First-principles data

We ran r2SCAN on MoTiAg2O6 in P4/mmm, no. 123 and found that its volume is 11.6 Å³/atom.
We ran GFN1-xTB (tight binding) on Co3Ni2Si10 in Immm (-1% biaxial strain in the (100) plane) and found that its volume is 13.9 Å³/atom.
When Zn2MgO3 in P-3m1, no. 164 (at a pressure of 6 GPa) is calculated with PET-MAD-S 1.6 (machine-learned potential), the volume is 9.3 Å³/atom.
We ran PBE on NiAs-type TiAs ((0001) biaxial strain, ε = +1.6%) and found that its volume is 18.3 Å³/atom.
When CSi5 in P3m1, no. 156 is calculated with PBE, the volume is 17.0 Å³/atom.
We ran Tersoff (force field) on Ge3Si in R3m, no. 160 ((10-10) biaxial strain, ε = -2%) and found that its volume is 21.3 Å³/atom.
When half-Heusler TaFeSb in F-43m is calculated with r2SCAN, the volume is 17.3 Å³/atom.
When Ca2Y2CSb2 in P-6m2 is calculated with PET-MAD-S 1.6 (machine-learned potential), the volume is 29.2 Å³/atom.